Calculated properties

face-centered cubic Al(111)/orthorhombic BaCu₂S₂(001) Schottky contact, fit 2; r²SCAN+rVV10 with HSE06 band edges (remark: this method failed a lab check: a barrier's change between two metals on one substrate); electron barrier: 1.21 eV; hole barrier: 0.826 eV
Mn₃Au electrode on SiO₂; r2SCAN meta-GGA (remark: a learned potential made the glass); effective work function: 4.45 eV; work function of the parted electrode: 4.62 eV; unrelaxed work of separation: 0.349 J/m²
hexagonal YCu₅(101̄0) on bcc Cr(110), fit 2; r²SCAN+rVV10; work of separation: 3.38 J/m²; shortest distance across: 2.38 Å; contact potential: -0.390 eV
body-centered cubic Ta(100) on scheelite-type CaZnF₄(001); r²SCAN+rVV10 (remark: this method failed a lab check: work of separation); work of separation: 1.49 J/m²
cubic ScAl₃(100)/tetragonal BaHfN₂(001) Schottky contact; r²SCAN+rVV10 with HSE06 band edges (remark: this method failed a lab check: a barrier's change between two metals on one substrate); electron barrier: -0.00463 eV; hole barrier: 2.15 eV
Fm-3m NaCl(100) on Fd-3m Si(100), fit 2; r²SCAN+rVV10 with HSE06 band edges; valence offset (film less substrate): -3.65 eV; conduction offset (film less substrate): 1.92 eV
CdI2-type PdTe₂(0001)/cubic SrTe(100) Schottky contact; r²SCAN+rVV10 with HSE06 band edges (remark: this method failed a lab check: a barrier's change between two metals on one substrate); electron barrier: 1.71 eV; hole barrier: 0.484 eV
3C-Ag(110) on CaFe2O4-type SrY₂O₄(001); r²SCAN+rVV10 (remark: this method failed a lab check: work of separation); work of separation: 0.992 J/m²
Pr3NiTe (Cmcm); r2SCAN meta-GGA; volume: 31 Å³/atom
β-Al1.5Ga0.5O3/β-Al0.75Ga1.25O3 on β-Al0.75Ga1.25O3(001); a dielectric-dependent hybrid+SOC; electron barrier from the first layer into the second: -0.669 eV; calculated first layer's gap: 6.83 eV; calculated second layer's gap: 5.94 eV
orthorhombic BaPd(010) on cubic RuSi(110); r²SCAN+rVV10; shortest distance across: 2.41 Å; interface dipole: -3.08 eV
trigonal CdAs₂O₆(101̄0) on InSe(0001) [P6̄m2]; r²SCAN+rVV10; work of separation: 0.273 J/m²; shortest distance across: 3.19 Å; interface dipole: 0.555 eV
hexagonal SrAgP(0001) on trigonal HfSe₂(0001); r²SCAN+rVV10; work of separation: 0.907 J/m²; shortest distance across: 2.89 Å; interface dipole: -3.15 eV
Pt(001) on Ca-ended CaSnO3(010) (orthorhombic perovskite structure); r²SCAN+rVV10; spacing: 2.41 Å
rhombohedral PdCoO₂(011̄2)/monoclinic HfO₂(111̄) Schottky contact; r²SCAN+rVV10 with HSE06 band edges (remark: this method failed a lab check: a barrier's change between two metals on one substrate); electron barrier: 2.74 eV; hole barrier: 2.92 eV
tetragonal V₈N(110) on orthorhombic Ba₂PdF₆(100), fit 2; r²SCAN+rVV10; shortest distance across: 2.00 Å; interface dipole: -0.946 eV
Rh(100)/1L SnSe; r²SCAN+rVV10 with HSE06 band edges (remark: the sheet didn't stay whole; this method failed a lab check: a barrier's change between two contacts, against spectra); electron barrier: 0.386 eV; hole barrier: 1.16 eV
Cr(110) on BaF2(111) (fluorite structure); r²SCAN+rVV10 with HSE06 band edges; electron barrier: 2.46 eV
orthorhombic BiNbO₄(010) on tetragonal Ba₃SiO₅(110); r²SCAN+rVV10; work of separation: 1.52 J/m²; shortest distance across: 2.02 Å; interface dipole: 1.25 eV
Pnma Sb2S3(100) on R-3m Sb2Te3(0001); r²SCAN+rVV10 with HSE06 band edges; valence offset (film less substrate): -0.892 eV; conduction offset (film less substrate): 0.681 eV
Ag₄LaCa (Imm2); r2SCAN meta-GGA; bulk modulus: 60 GPa
monoclinic Co₂Al₉(001) on tetragonal GeO₂(100); r²SCAN+rVV10 (remark: this method failed a lab check: work of separation); work of separation: 2.06 J/m²
P-3m1 CaZn2As2(0001) on P-3m1 MgI2(0001); r²SCAN+rVV10 with HSE06 band edges; valence offset (film less substrate): 3.04 eV; conduction offset (film less substrate): 0.114 eV
Sb(0001) bonded to rutile-type SiO₂(110); r²SCAN+rVV10 with HSE06 band edges; electron barrier: 3.00 eV
Im-3m Na(110) on Pm-3m LaSn3(110); r²SCAN+rVV10; work of separation: 1.03 J/m²; shortest distance across: 3.09 Å; contact potential: -1.30 eV
body-centered cubic V(110) on rhombohedral Bi(011̄2), fit 3; r²SCAN+rVV10; work of separation: 2.51 J/m²; shortest distance across: 2.68 Å; contact potential: 1.14 eV
R3m InGaZnO4(11-20) on R-3c ScBO3(10-11); r²SCAN+rVV10 with HSE06 band edges; valence offset (film less substrate): 1.04 eV; conduction offset (film less substrate): -2.29 eV
cubic Mo₃Ge(111) on β-Zr₂N₂S(0001); r²SCAN+rVV10 (remark: this method failed a lab check: work of separation); work of separation: 2.71 J/m²
CdPSe₃/SnS vdW heterojunction; r²SCAN+rVV10 with HSE06 band edges; electron barrier from the lower sheet into the upper: -0.871 eV
face-centered cubic Au(111)/SiO₂(101) [I4̄2d] Schottky contact; r²SCAN+rVV10 with HSE06 band edges (remark: this method failed a lab check: a barrier's change between two metals on one substrate); electron barrier: 3.95 eV; hole barrier: 3.88 eV; vs measured: Au on SiO2 (amorphous): Schottky barrier for electrons 4.2 eV (film, metal-SiO2-Si(100) tunnel diodes, oxide 2-4 nm, mean value, C-V curves)
LaGe on Si(001); r²SCAN with HSE06 band edges; electron barrier: 0.254 eV; hole barrier: 0.865 eV
(001)-oriented Cd₈Ni₄Li surface (I4/mmm), treated as non-magnetic; r2SCAN meta-GGA; work function: 3.8 eV